Computed values

With LAK, we obtain for AgO (space group I41/a) (remark: doubtful: it includes the strain energy of another functional's geometry) an energy of formation of -0.27 eV per atom. Measurements on Ag2O2 (P21/c) find a formation enthalpy of -5.8 kcal/mol (298 K).
With PET-MAD-S 1.6 (machine-learned potential), we obtain for a (11-20)-oriented surface of ordered ZnSe0.5S0.5 (space group P3m1) (5.8 Å film) a surface energy of 0.46 J/m².